Calculated properties

* (101) RhAsO4 surface in I41md, As-terminated, with O beneath: r2SCAN workfunction 5.15 eV